DFT-PBEsol predicts that MnCoGe2 (P6/mmm) has a density of states within about 0.4 eV of the Fermi level of 0.673 states/eV per atom, a spin polarisation near the Fermi level of 11.30 % and a largest spin moment on one atom of 1.734 μB.

DFT-PBEsol gives neutral interstitial Ba in BaFe2Al9 (P6/mmm) (supercell of 24 atoms) a largest shift of a host atom of 1.286 Å.

DFT-PBE predicts that Hg substituting for Pt in PtAsCu6 (Fm-3m) (1 in 4) (remark: doubtful) has a substitution energy of 1.44 eV.

HSE06@PBE predicts that a (0001)-oriented surface of quartz (silica) (P3221) (7.3 Å thick film) has a calculated band gap of 5.54 eV. Measurements on bulk SiO2 (quartz, P3121) find a band gap of 9.0 eV (approximate).

DFT-r2SCAN gives Cs3KTl4O4 (P1) a mean electronic relative permittivity of 4.554 and a long-wavelength refractive index (mean over directions) of 2.134.

DFT-PBE gives a (110) film of boron nitride (BN) (ca. 9 Å thick, outermost boron exchanged for aluminum) an ionization potential of 2.81 eV.

PBE+D3(BJ) gives AlInB6N4P4 (Pm) (remark: doubtful: the cell and its end members may not have kept one structure) an energy of mixing from InB3N2P2 and AlB3N2P2 in the P21/m structure of 13.89 meV/atom.

rSCAN predicts that chalcopyrite silver gallium sulfide (110) (I-42d) (8.2 Å thick film) has an electron affinity of 4.35 eV.

DFT-PBEsol gives D019 MgCd3 (0001) (10.0 Å thick film) (remark: doubtful) a density of states within about 0.2 eV of the Fermi level of 0.373 states/eV per atom.

HSE06@PBE gives Mg3H2Cl4 (I4/mmm) a calculated band gap of 4.97 eV.

MACE-MPA-0 (machine-learned potential) gives Cs5RbO2Br2 (I4/mmm) (remark: doubtful: the cell and its end members may not have kept one structure) an energy of mixing from Rb3OBr and Cs3OBr in the Pm-3m structure of 3.073 meV/atom.

WC predicts that MoGeSi (I4mm) has a density of states within about 0.2 eV of the Fermi level of 0.117 states/eV per atom.